| formula | space group | system | theory | remark | result |
|---|---|---|---|---|---|
| tetragonal VO2 (vanadium dioxide) | I4/m | (100) surface plane, t_film = 15.0 Å | DFT (PBEsol) | - | density of states within about 0.2 eV of the Fermi level 0.412 states/eV per atom; spin polarisation near the Fermi level 98.04 %; largest spin moment on one atom 0.994 μB |
| trigonal Ir2Pt | P-3m1 | (0001) surface plane, t_film = 13.4 Å | OFR2 | - | density of states within about 0.2 eV of the Fermi level 1.439 states/eV per atom |
| CaGa2SiN4 | I-42m | (100) surface, 4.9 Å film | HISS+SOC | doubtful: it includes the strain energy of another functional's geometry | surface energy 2.26 J/m2 |
| Sc5Se8 | C2/m | neutral Sc vacancy (site 3 of 3), 26-atom cell | TASK | doubtful: the cell, or its vacuum, may be too small for this result | density of states within about 0.4 eV of the Fermi level 0.427 states/eV per atom |
| monoclinic VPd2NiGe2 | P21/m | - | DFT (LDA) | - | density of states within about 0.4 eV of the Fermi level 0.619 states/eV per atom |
| cubic Ti4P3 | I-43d | neutral Ti vacancy, 28-atom supercell | DFT (PBEsol) | - | density of states within about 0.4 eV of the Fermi level 0.615 states/eV per atom |
| cubic Pd7Te | Fm-3m | - | DFT (r2SCAN) | - | formation energy -0.12 eV/atom |
| cubic YScIrNi | F-43m | - | DFT (PBEsol) | - | volume 17.4 Å³/atom |
| rhombohedral VTa2NbC4 | R-3m | (11-20) surface plane, t_film = 7.7 Å | DFT (PBEsol) | - | surface energy 3.56 J/m2 |
| 1T-titanium disulfide | - | Si at the Ti position, 1 out of 9 | r²SCAN+D3(BJ) | - | lattice constant a 3.400 Å; lattice constant c 5.707 Å; mean distance from the doped site to its 6 nearest neighbours 2.308 Å; change in volume per atom -0.051 % |
| monoclinic Mn2TiS4 | C2/m | - | hybrid DFT (HSE06) | doubtful: the run may have ended in a false, metastable or unconverged electronic or spin state | magnetic moment 1.15 μB/atom |
| tetragonal CaMg2ZnN | P4/mmm | - | DFT (r2SCAN) | - | density of states within about 0.4 eV of the Fermi level 0.429 states/eV per atom |
| monoclinic LuSc3HfN4 | Cm | - | PET-OMat-S (machine-learned potential) | - | transverse speed of sound in a polycrystal 3.877 km/s; elastic Debye temperature 537.0 K |
| orthorhombic CsK2Br3 | Immm | (010) surface plane, t_film = 10.3 Å | DFT (PBEsol) | - | computed smallest direct gap 4.337 eV |
| Ca2Bi2Te3SeBr2 | Cm | - | DFT (PBEsol) | - | formation energy -1.05 eV/atom |
| cubic WAl12 | Im-3 | - | DFT (LDA) | - | density of states within about 0.4 eV of the Fermi level 0.332 states/eV per atom |
| Ba2As | Fm-3m | (110) surface, 8.2 Å film | DFT (PBEsol) | - | surface energy 0.50 J/m2 |
| tetragonal V5B2P | I4/mcm | neutral interstitial H atom, 32-atom supercell | DFT (PBEsol) | - | density of states within about 0.4 eV of the Fermi level 0.381 states/eV per atom |
| monoclinic ordered PbGe4Se1.5S0.5Te3 | Cm | - | DFT (r2SCAN) | - | electron effective mass 0.28 m_e |
| tetragonal Ca2Ni3AgSb4 | P-4m2 | neutral Ca vacancy, 30-atom supercell | hybrid DFT (HSE06) | - | density of states within about 0.4 eV of the Fermi level 0.412 states/eV per atom |
| Mo2S3Se | Pmc21 | sheet, 1 layer | DFT (LDA) | doubtful | electron affinity 4.34 eV |
| trigonal Mg2SiO4 (magnesium orthosilicate) | P-3m1 | Cu at the Si position, 1 out of 6 | r²SCAN+rVV10 | - | net spin moment of the cell 3 μB; largest spin moment on one atom 1.041 μB |
| tetragonal TiAu2 | I4/mmm | Mg at the Au position, 25% Mg doping | DFT (PBEsol) | doubtful: the cells may differ in a second way, such as a distortion that only some of them made, so their differences needn't come from the stated change | density of states within about 0.4 eV of the Fermi level 0.810 states/eV per atom; spin polarisation near the Fermi level 22.92 %; net spin moment of the cell 1.555 μB; largest spin moment on one atom 0.777 μB |
| tetragonal MnAgIn2Se4 | I-42m | P at the Se position, 1 out of 16 | hybrid DFT (HSE06) | - | net spin moment of the cell 19.17 μB; largest spin moment on one atom 4.463 μB |